Simulation summary

At the PW6B95-D3(BJ)//ωB97X-D3(BJ) level, the oxidative addition MoBr4(g) + CH4(g) → MoH(CH3)Br4(g) (remark: the same calculation in ωB97M-V missed its lab check on activation energies) shows an enthalpy of activation at 298 K (singlet pathway, from separated reactants) of 208.3 kJ/mol.
At the PW6B95-D3(BJ)//ωB97X-D3(BJ) level, the vapor-phase conversion of MoI4 to Mo((CH3)3CNH)I3 by protonolysis with (CH3)3CNH2 (byproduct HI) (remark: the same calculation in ωB97M-V missed its lab check on activation energies) shows an activation enthalpy at 298 K relative to the separated reactants on the triplet surface of 45.9 kJ/mol.
According to ωB97M-V//ωB97X-D3(BJ), the gas-phase abstraction B(CH3)3 + Cl → B(CH2)(CH3)2 + HCl (remark: this method missed its lab check on activation energies; a lower saddle may exist) has an activation enthalpy at 298 K relative to the separated reactants on the doublet surface of -17.9 kJ/mol.
According to CCSD(T)//ωB97X-D3(BJ), the ligand-exchange pathway from ZrH2F2 + SiH4 to ZrH3F + SiH3F in the gas phase (remark: not checked against measurements; the saddle lies below the separated products; its basis overbinds saddles with such heavy atoms, so the barrier is probably too low) has an enthalpy of activation at 298 K (singlet pathway, from separated reactants) of 98.2 kJ/mol.
At the PBE0-D3(BJ)//ωB97X-D3(BJ) level, the gas-phase protolysis SiH(CH3)(NH2)2 + NH3 → SiH(NH2)3 + CH4 (remark: the same calculation in ωB97M-V missed its lab check on activation energies) shows an enthalpy of activation at 298 K (singlet pathway, from separated reactants) of 152.3 kJ/mol.
According to CCSD(T)//ωB97X-D3(BJ), the gas-phase abstraction reaction of SiH(CH3)3 with CF3 to give SiH(CH2)(CH3)2 and CHF3 (remark: the same calculation in ωB97M-V missed its lab check on activation energies) has an activation enthalpy at 298 K relative to the separated reactants on the doublet surface of 36.4 kJ/mol.
According to ωB97M-V//ωB97X-D3(BJ), the gas-phase abstraction reaction of Hf(CH3O)4 with CH3 to give Hf(CH3O)3(HCHO) and CH4 (remark: this method missed its lab check on activation energies) has an activation enthalpy at 298 K relative to the separated reactants on the doublet surface of 40.3 kJ/mol.
At the ωB97M-V//ωB97X-D3(BJ) level, the gas-phase reaction between RhH(CO)4 and atomic F yielding Rh(CO)4 and HF by abstraction (remark: this method missed its lab check on activation energies) shows an activation enthalpy at 298 K relative to the separated reactants on the doublet surface of -118.2 kJ/mol.
At the PW6B95-D3(BJ)//ωB97X-D3(BJ) level, the gas-phase abstraction Ti(CH3)Cl3 + NH2 → Ti(CH2)Cl3 + NH3 (remark: the same calculation in ωB97M-V missed its lab check on activation energies) shows an activation enthalpy at 298 K relative to the separated reactants on the doublet surface of 18.0 kJ/mol.
According to CCSD(T)//ωB97X-D3(BJ), the homogeneous gas-phase protolytic reaction between GeH(OH)3 and H2O producing Ge(OH)4 and H2 (remark: the same calculation in ωB97M-V missed its lab check on activation energies; its basis overbinds saddles with such heavy atoms, so the barrier is probably too low) has an enthalpy of activation at 298 K (singlet pathway, from separated reactants) of 154.7 kJ/mol.
According to PW6B95-D3(BJ)//ωB97X-D3(BJ), the reaction NbBr5(g) + SiHCl3(g) → Nb(SiCl3)Br4(g) + HBr(g) (remark: not checked against measurements) has an enthalpy of activation at 298 K (singlet pathway, from separated reactants) of 103.3 kJ/mol.
At the CCSD(T)//ωB97X-D3(BJ) level, the homogeneous gas-phase protolytic reaction between InH2(CH3) and H2 producing InH3 and CH4 (remark: the same calculation in ωB97M-V missed its lab check on activation energies; its basis overbinds saddles with such heavy atoms, so the barrier is probably too low) shows an enthalpy of activation at 298 K (singlet pathway, from separated reactants) of 144.7 kJ/mol.